DFT results

α-Ga2O3 (R-3c) with a 6.25% Sb fraction on the Ga sublattice (2.6×10²¹ cm⁻³), periodic array of neutral dopants, at the undoped r2SCAN lattice, no spin-orbit coupling
functional: r²SCAN
remark: not checked against measurements
mean energy of the Sb p level in the conduction band (above the valence band edge): 6.51 eV
bottom of the Sb p level in the conduction band (above the valence band edge): 6.07 eV
top of the Sb p level in the conduction band (above the valence band edge): 6.80 eV
filling of the Sb p level in the conduction band: 0.0 %
share on Sb of the Sb p level in the conduction band: 39 %